Computed values

formula; space group; case; functional; remark; result
O_i point defect near the interface of a-Al2O3 on a-InGaZnO4; -; 6.0 Å deep into amorphous InGaZnO4 (interface 2), Q = +2 bonded to 2 O, Q = -2 bonded to 1 Ga + 3 In + 1 Zn; HSE06; "one site in one model; a metastable level; includes a wider rearrangement of the stack; not converged with the cell's size; this method missed its lab check"; "(-1/-2) charge transition level above the a-Al2O3 VBM 1.19 eV; trap depth below the conduction band of amorphous Al2O3, -1/-2 transition 4.25 eV"
amorphous In-Zn oxide (In:Zn = 1:3); -; "O atom (bonded to 1 In and 3 Zn; 2.95 Å from the defect) at two interstitial H from a split H2 (charge 0; as one H on metal and a hydroxyl; the metals nearest to either H are Zn at 1.6 Å, Zn at 1.7 Å, Zn at 2.5 Å, Zn at 2.5 Å and In at 2.7 Å)"; LAK on r²SCAN geometries; "such values missed their lab check; a learned potential made the glass; includes a lasting rearrangement of the glass"; ¹⁷O QCC (C_Q) 2.65 MHz
freestanding Hf0.5Zr0.5O2 membrane with (100) faces and 8 cation layers, derived from the tetragonal P42/nmc polymorph; -; Miller indices referred to a 3.6 × 3.6 × 5.2 Å cell, alternating Hf and Zr planes, 1×2 supercell, clean surfaces; r²SCAN+rVV10; "not checked against measurements; it may have no barrier to the lower form; only metastable"; "average bond length of 2-fold coordinated O at the surface with the higher vacuum level 2.07 Å; Bader charge averaged over O atoms bound to 2 cations on the face of higher vacuum level -1.26 e; average bond length of 3-fold coordinated O at the surface with the higher vacuum level 2.16 Å; Bader charge averaged over O atoms bound to 3 cations on the face of higher vacuum level -1.31 e"
O diffusion along the (10-12)[1-210] symmetric tilt grain boundary in hcp Ti; -; -; PBEsol; "the same calculation in r2SCAN missed its lab check; not relaxed in its magnetic state"; "Em of interstitial O along [1-210] 1.41 eV; Em of interstitial O along [10-1-1] 1.75 eV"
SiMe3Cl adsorbed on bare WC(0001), ending in W; -; coverage 1.14 per nm², reacted: split into SiC3H9 (on W) and Cl (on W), 1 Si-Cl bond opened; vdW-DF2; "the same calculation in r2SCAN+rVV10 missed its lab check; other products may be lower"; reactive chemisorption energy, gas-phase reference (negative = exothermic) -1.46 eV
amorphous InGaZnO_x (In/Ga/Zn molar ratio 2/1/3); -; "Zn atom (with a share of the trapped electrons; neighbours O at 1.91, 2.01 and 2.07 Å; nearest metal In at 2.54 Å; 3.07 Å from the defect) at interstitial H (charge -1; as a hydroxyl; nearest metals Zn at 2.3 Å, Zn at 2.4 Å, Zn at 2.5 Å, Zn at 2.6 Å and In at 2.8 Å)"; HSE06 on r²SCAN geometries; "such values missed their lab check; a learned potential made the glass; metals trap two of the electrons, and in HSE06 such forms are almost never as stable as charge +1; includes a lasting rearrangement of the glass"; "C_Q(⁶⁷Zn) -22.3 MHz; quadrupole asymmetry parameter η 0.20"
a single Au adatom on Rh(111) under 3% of biaxial tension; -; -; r²SCAN+rVV10; "this method missed its lab check on metal adatoms; the slab's magnetism may be an artefact"; adatom adsorption energy, E_ads = E(slab+atom) − E(slab) − E(atom) -3.505 eV
a-In-Zn-O (cation ratio In:Zn = 2:1); -; "O atom (bonded to 3 In and 1 Zn; 3.48 Å from the defect) at two interstitial H from a split H2 (charge 0; as one H on metal and a hydroxyl; the metals nearest to either H are Zn at 1.8 Å, In at 2.0 Å, Zn at 2.5 Å, In at 2.6 Å and In at 2.6 Å)"; r2SCAN; "such values missed their lab check; a learned potential made the glass"; "¹⁷O QCC (C_Q) 3.25 MHz; quadrupole asymmetry parameter η 0.40"
a shorted capacitor of polar (Pca21) Hf0.5Zr0.5O2 (001) between Ti-ended TiN(111) electrodes; -; 8 cation planes thick, ordered alloy, rock-salt TiN strained to fit the film, abrupt single-domain model, polarization counted from cubic fluorite, with W in place of the metal of the electrode's first plane at its top interface, at the top electrode; PBEsol with a finer k-mesh on r²SCAN+rVV10 geometries; "the same calculation in r2SCAN+rVV10 missed its lab check; includes any change in the interface's bonding"; change in electron Schottky barrier height on polarization reversal (P away from minus toward the electrode) -0.25 eV
the reaction AlCpCl* → Al(Cp)* + Cl* on Al-terminated D023-ZrAl3(110); -; -; rev-vdW-DF2; this method puts whole depositions too far uphill; surface reaction energy ΔE, each adsorbate in its own cell -0.03 eV
Al8SbAs7; F-43m; interstitial Mn, an ordered alloy; r²SCAN with HSE06 band edges; a lower state may be missing; "zero-phonon line energy E_ZPL for capture of a hole by the defect with charge +1 1.12 eV; structural relaxation energy after a defect of charge +1 captures a hole 0.17 eV; average phonon energy ⟨ħω⟩ for hole trapping at a defect of charge +1 34 meV; lower bound to the Huang-Rhys S factor for hole capture at a centre in charge state +1 5.0; classical barrier height Eb for nonradiative h⁺ capture at q = +1 1.33 eV; emission FWHM at 300 K for hole capture in charge state +1 0.24 eV"
anatase (TiO2); -; chromium substituting for titanium, charge 0, spin 1, about C2v symmetry, nucleus: Ti with 6 O at 1.94 to 1.98 Å, 3.75 Å from the atom with the most spin, mean of 2 alike; PBEsol on HSE06 geometries; -; integrated spin magnetization in the atom's Voronoi volume 0.013 electrons
w-AlN; -; nitrogen–silicon defect pair (N_i–Si_Al), charge -1, spin 1/2, about C1 symmetry, nucleus: Al with 4 N at 1.89 to 1.91 Å, 2.69 Å from the atom with the most spin; HSE06; "this charge is never the stable one; the isotropic part lacks core polarization"; "smallest-magnitude principal component of A(²⁷Al) 10.1 MHz; intermediate-magnitude principal value of the ²⁷Al hyperfine tensor -10.4 MHz; largest-magnitude principal value of the ²⁷Al hyperfine tensor -10.5 MHz"
V_As near the Al2O3/As-terminated GaAs(001) interface; -; IF 1, upper As-terminated (001) GaAs face against Al2O3, depth 0.7 Å in GaAs, NN: 2 Al, 2 Ga; TASK; "one site in one model; one charge is only metastable; the defect moves or rebonds away from this site; includes a wider rearrangement of the stack; the same calculation in HSE06 missed its lab check"; defect transition level (+1/0) above EV of GaAs -0.57 eV
the reaction TiI4* → TiI3* + I* on Si-terminated C54-TiSi2(111) precovered with 3.7 N(CH3)2 per nm²; -; 1.36 nm² cell; RPBE//rev-vdW-DF2; "the surface itself rearranges; the layer rearranges into a higher form than its reference, and a lower one may exist"; "ETS − EIS, with the adsorbed reactant as initial state 3.41 eV; TS energy vs. gas-phase reactant 3.47 eV"
a-In-Ga-O (cation ratio In:Ga = 2:1); -; "In atom (with a share of the trapped electrons; neighbours O at 2.07, 2.17, 2.21 and 2.59 Å; nearest metal In at 2.76 Å; 4.67 Å from the defect) at interstitial H (charge -1; as a hydroxyl; nearest metals Ga at 2.5 Å, In at 2.5 Å, In at 2.9 Å, In at 2.9 Å and Ga at 2.9 Å)"; LAK on r²SCAN geometries; "such values missed their lab check, which had only other elements; a learned potential made the glass; metals trap two of the electrons, and in HSE06 such forms are almost never as stable as charge +1; includes a lasting rearrangement of the glass"; "C_Q (e²qQ/h) of ¹¹⁵In -378 MHz; quadrupole asymmetry parameter η 0.58"
amorphous In-Zn oxide (In:Zn = 5:1); -; "Zn atom (neighbours O at 1.92, 1.92 and 1.93 Å; H at 1.70 Å; nearest metal In at 2.97 Å; 1.7 Å from the defect) at interstitial H (charge -1; as H on metal; nearest metals Zn at 1.7 Å, In at 1.9 Å, In at 2.3 Å, In at 3.1 Å and In at 3.4 Å)"; r2SCAN; "such values missed their lab check; a learned potential made the glass; usually not the lowest form at this charge"; "C_Q(⁶⁷Zn) 19.3 MHz; quadrupole asymmetry parameter η 0.25"
amorphous InGaZnO_x (In/Ga/Zn molar ratio 2/1/1); -; "O atom (bonded to 3 In and 1 Zn; 2.52 Å from the defect) at interstitial H (charge +1; as a hydroxyl; nearest metals Zn at 2.5 Å, In at 2.5 Å, Ga at 2.7 Å, In at 2.7 Å and In at 2.9 Å)"; LAK on r²SCAN geometries; "such values missed their lab check; a learned potential made the glass; includes a lasting rearrangement of the glass"; ¹⁷O QCC (C_Q) 1.67 MHz
oxygen vacancy near the a-HfO2/a-Al2O3 interface; -; z = 5.0 Å into amorphous Al2O3, with z = 0 at interface 1; HISS; "one site in one model; includes a wider rearrangement of the stack; a lower state of another sort isn't counted; an unsure charge correction; a lower structure may be missing; the same calculation in HSE06 missed its lab check"; (+2/0) charge transition level above the a-HfO2 VBM 4.26 eV
BiSbTe3; No. 10; cobalt substituting for antimony, ordered alloy; r²SCAN+rVV10; -; "nearest-neighbour Co–Te distance, charge state -2 2.70 Å; Co dopant offset from the lattice site at q = -2 0.06 Å"
clean (0001) surface of ruthenium; -; band of the symmetric W-F stretch of F bonded to Ru and W (one mode per cell) at the reacting site before the step WF5* → WF4* + F* (earlier: WF6 dissociates at its bond to F), slab model with a cell area of 1.0 nm²; rev-vdW-DF2; -; mean length of the bonds involved in the stretch 1.984 Å
wurtzite GaN; P63mc; Fe on Ga's site next to P on N's site, charge 0, spin 5/2, about C3v symmetry, nucleus: Ga with 4 N at 1.94 to 1.96 Å, 4.8 Å from the atom with the most spin; DD-PBE0 on HSE06 geometries; the isotropic part lacks core polarization; "isotropic hf interaction constant a of ⁶⁹Ga 2.94 MHz; b(⁶⁹Ga) (axial hf term, A∥ = a + 2b) 0.46 MHz"
2H-MoSe2 (space group P63/mmc) doped with 2.0×10²¹ cm⁻³ antimony occupying 6.25% of the selenium sites; -; layered bulk, neutral dopants in a periodic supercell, undoped r2SCAN+rVV10 lattice parameters, without SOC; TASK on r²SCAN+rVV10 geometries; not checked against measurements; free-hole density normalized to the dopant density (p/N_dop) 1
Ir self-diffusion along the Σ5 (210)[001] symmetric tilt grain boundary in fcc Ir; -; -; r2SCAN; this method missed its lab check; "vacancy formation energy Ev^f (Ir) 1.32 eV; Ir self-interstitial atom formation energy 2.03 eV"